Computed values

Calculations on Pb18TiSnO22 (space group #79) with HSE06+D3 yield a calculated bandgap of 2.4 eV.

Calculations on HfTe3 (space group #11) with r²SCAN+rVV10 yield a net magnetization of 0.0 μ_B/atom.

Calculations on HgPt2S3 (space group #164) with r²SCAN+rVV10 yield an average volume per atom of 19 Å^3/atom.

With r²SCAN+rVV10, we obtain for In2SbSe (space group #123) a G-modulus of 33 GPa and a Young's modulus of 83 GPa.

With DFT (r2SCAN), we obtain for Ag7ZnCr8Hf8S32(110) (space group #42) a surface energy of 0.6 J/m2.

With DFT (r2SCAN), we obtain for CaGdAlO4 (space group #107) a ρ of 6.02 g/cm³, an energy relative to competing phases of 5 meV/atom and an E_coh of 6.48 eV/atom.

With r²SCAN+rVV10, we obtain for NbSe2Br2(214) (space group #2) a surface energy of 0.2 J/m2.

With r²SCAN+rVV10, we obtain for Tl2ZnSnTe4 (space group #121) a G-modulus of 16 GPa and a Young's modulus of 41 GPa.

With DFT (r2SCAN), we obtain for Mn3Si4(107) (space group #139) a surface energy of 1.5 J/m2.

Calculations on CaMgZn (space group #38) with DFT (r2SCAN) yield an average volume per atom of 24 Å^3/atom.

Calculations on Y4PtTe (space group #62) with DFT (r2SCAN) yield a G-modulus of 32 GPa and a Young's modulus of 81 GPa.

Calculations on Rb2MgBr4 (space group #139) with TDDFT on the F centre (PBE0, in an embedded cluster) yield an average TD-DFT excitation energy of the F-center absorption band of 2.42 eV, a lowest F-center absorption energy (TDDFT) of 2.06 eV and an energy splitting ΔE of the F center's optical absorption band in TDDFT of 0.53 eV.

With DFT (r2SCAN), we obtain for the (01-15) surface of Ti5Sn2N3 (space group R-3m) an electron work function of 3.8 eV.

Calculations on Na6Sr18CdRu5O36 (space group #147) with DFT (r2SCAN) yield a calculated bandgap of 0.0 eV.

With r²SCAN, against HSE06's band edges, we obtain for Mg substituting for Sc in Sc3IrO6 (space group #148) an acceptor energy level EA measured from the top of the valence band of 0.82 eV and a deepest defect energy level (above the VBM or below the CBM, whichever is closer) of 0.82 eV.

Calculations on Tl2S (space group #157) with r²SCAN+rVV10 yield a K0 of 22 GPa.

With DFT (r2SCAN), we obtain for Cd2GeTe4 (space group I-4) a net magnetization of 0.0 μ_B/atom.

Calculations on Sc2Ni3Ru(10-10) (space group #194) with DFT (r2SCAN) yield a ΔE_ads of undissociated H2S at the r²SCAN level of -0.97 eV.

Calculations on LaZrSbO6 (space group #149) with DFT (r2SCAN) yield a net magnetization of 0.0 μ_B/atom.

With r²SCAN+U, we obtain for FeCr4Sn3(PO4)8 (space group #8) an average volume per atom of 12 Å^3/atom.

With DFT (r2SCAN), we obtain for orthorhombic RuB2(110) a ΔE_ads of undissociated H2O at the r²SCAN level of -0.55 eV.

Calculations on ZnWO4 (space group P2/c) with r²SCAN+U+rVV10 yield a formation energy per atom of -2.1 eV/atom. Measurements on ZnWO4 (P2/c) find a formation enthalpy of -1230.9 kJ/mol, or -2.1262 eV/atom (monoclinic, 298 K).

With DFT (r2SCAN), we obtain for Zr2TcAl (space group #225) a net magnetization of 0.0 μ_B/atom.

With r²SCAN+rVV10, against HSE06's band edges, we obtain for Li substituting for Ga in AgMg2GaTe4 (space group #121) a deepest defect energy level (above the VBM or below the CBM, whichever is closer) of 0.95 eV.